DFT results

## reaction WO(OH)(g) + e⁻ → WO⁻(g) + OH(g)
PBE0-D3(BJ)//ωB97X-D3(BJ) results
remark: not checked against measurements
thermochemical threshold at 0 K: 3.94 eV